compound, space group, system, theory, remark, result
monoclinic CuMn2Ge2, P2/c, "As-on-Ge substitution (6-fold site), 1 in 12", DFT-LDA, -, electronic density of states near the Fermi level (within about 0.4 eV) 0.573 states/eV per atom; spin polarization near the Fermi level -4.28 %; net spin magnetisation per cell 22.23 μB; highest spin moment of any atom 2.238 μB
monoclinic Sc6As2S, C2/m, -, PET-OMAD-S (machine-learned potential), -, average volume per atom 19.7 Å³/atom
rhombohedral Mn2CrGeS6, R3, -, r2SCAN meta-GGA, -, lattice constant a 6.146 Å; c 16.54 Å
cubic YScAgIn, F-43m, "neutral Sc vacancy, 32-atom cell, from the pure elements", r2SCAN+SOC, -, formation energy E_f 1.85 eV
TiPt2Al, -, "slab model of the (110) surface, about 8 Å thick, with Sn for the outermost Al", DFT (PBEsol), -, mean NN distance 2.641 Å; thickness between the outermost atoms 7.129 Å; distance from a substituted site to the nearest host atom in the film 2.766 Å
monoclinic RbGeF2Cl(010) surface, P2_1/m, 18.0 Å film, SG4, doubtful: it includes the strain energy of another functional's geometry, surface formation energy 0.10 J m⁻²
hexagonal KInO2, P6_3/mmc, -, HISS, doubtful, hole effective mass (harmonic mean over directions) 1.599 m0
tetragonal ScTa2Ga4(101) surface, I4/mmm, 8.4 Å film, DFT (PBEsol), -, surface formation energy 1.78 J m⁻²
tetragonal LaY3Ag2(110) surface, P4/mmm, 10.1 Å film, DFT (PBEsol), -, electron work function 3.20 eV
rhombohedral MgB2GeO6, R-3, "neutral O vacancy, 40-atom cell", DSH, -, calculated largest energy gap near the Fermi level 6.869 eV; calculated energy of the lowest unoccupied state relative to the highest occupied state 6.869 eV
tetragonal Pb4CdS3Se2, I4mm, -, TPSS, -, electron effective mass m* 0.20 m0
tetragonal ordered YGa0.2Al0.8(110) surface, P4/mmm, 10.1 Å film, r2SCAN+SOC, doubtful: it includes the strain energy of another functional's geometry, surface formation energy 1.12 J m⁻²
trigonal LaAlSi2(11-20) surface, P-3m1, 4.2 Å film, r2SCAN+SOC, -, electron work function 3.80 eV
orthorhombic Mo3GeSi5, Imm2, -, r2SCAN+SOC, doubtful: it includes the strain energy of another functional's geometry, formation enthalpy -0.40 eV atom⁻¹
monoclinic Ga8N3P3Sb2, Pm, "neutral Ga-on-Sb antisite defect (site 1 of 2), 32-atom cell, from the pure elements", r2SCAN+SOC, doubtful: it includes the strain energy of another functional's geometry, formation energy E_f 0.53 eV
triclinic Ti2Nb4CN5, P1, "O-on-N substitution (site 1 of 5), 1 in 15", r2SCAN meta-GGA, -, substitution energy E_sub -1.68 eV
Bi2In2STe5, P2/m, -, DFT-LDA, -, electronic density of states near the Fermi level (within about 0.4 eV) 0.433 states/eV per atom
orthorhombic Cs2AgAs, Cmcm, -, r2SCAN meta-GGA, doubtful, electron effective mass m* 0.41 m0
cubic MnRh2Ga, Fm-3m, "Ni-on-Mn substitution, 25% Ni", PBEsol+DMFT, -, maximum long-time d-shell magnetic moment in the paramagnetic phase 3.885 μB; highest instantaneous on-site magnetic moment of the d electrons 4.005 μB
tetragonal Ba3InSe4Cl, I4/mcm, "neutral In vacancy, 36-atom cell", r2SCAN meta-GGA, -, net spin magnetisation per cell 1 μB; highest spin moment of any atom 0.393 μB
orthorhombic Ag3Sn, Cmcm, -, AM05, doubtful, electronic density of states near the Fermi level (within about 0.4 eV) 0.305 states/eV per atom
hexagonal Ti2W2AlC3, P6_3mc, -, optB86b-vdW, -, electronic density of states near the Fermi level (within about 0.4 eV) 0.292 states/eV per atom
rhombohedral Mn3Ga4, R-3m, -, DFT (PBEsol), without LO-TO splitting, maximum zone-center phonon frequency (no LO-TO splitting) 269 cm^-1
cubic ZrIrCo4, F-43m, "Ni-on-Co substitution, 1 in 16", DFT (PBEsol), -, lattice constant a 6.691 Å; mean dopant–neighbour distance over the 6 closest atoms 2.380 Å; ΔV/V (per-atom volumes) -0.038 %